1. Rb2Ag2HfSe4 in C222: DFT-HSE06 calculated minimum direct band gap 3.01 eV, calculated E<sub>g</sub>^SOC 2.55 eV, calculated SOC-corrected minimum direct gap 2.99 eV
2. orthorhombic Na<sub>2</sub>AgAlP<sub>2</sub> in Ibam: DFT-r2SCAN shortest Al–P distance 2.42 Å, shortest Ag–P distance 2.69 Å, shortest Na–P distance 2.93 Å
3. orthorhombic SrPmAl<sub>3</sub>O<sub>7</sub> in Cmm2: r2SCAN shifted to the HSE06 gap refractive index at 589 nm for light polarized along a 1.76, refractive index n<sub>b</sub> at 589 nm 1.72, refractive index along the c axis at 589 nm 1.73
4. La4MgGe2 in Cc: DFT-r2SCAN Drude plasma energy ħΩ_p 1.00 eV, Fermi velocity v<sub>F</sub> (rms) 1.31 ×10⁵ m/s, bulk resistivity × electron mean free path 70.5 ×10⁻¹⁶ Ω m², lowest Drude plasma frequency 0.96 eV, ω<sub>p</sub>,max 1.04 eV, ρ × λ (best axis) 66.5 ×10⁻¹⁶ Ω m²